DFT results

When the neutral thallium vacancy in TlSnCl3 (thallium tin trichloride) [R-3, No. 148] (30-site supercell) is calculated with MS-PBEl, the computed maximum gap around the Fermi energy is 3.142 eV and the computed HOMO-LUMO energy gap ΔEHL is 0.289 eV.

We ran r2SCAN on VRu3Ge2(101) [P4/mmm, No. 123] (d_slab = 11.3 Å) and found that its N(E) within ~0.2 eV of EF is 0.543 states/eV per atom and its maximum local spin moment is 0.000 Bohr magnetons.

We ran r2SCAN on YAu2Al2(100) [I4/mmm, No. 139] (d_slab = 6.1 Å) and found that its ⟨dNN⟩ is 2.634 Å, its geometric slab thickness excluding atomic radii is 4.132 Å and its minimum distance between any two atoms is 2.506 Å.

When NaCd4As3(11-20) [R-3m, No. 166] (d_slab = 4.4 Å) is calculated with LDA, the electron affinity χ is 4.00 eV.